| Formula | Symmetry | Functional | Energy of formation [eV/atom] |
|---|---|---|---|
| PdCl5 | P-1, no. 2 | r²SCAN+rVV10 | -0.46 |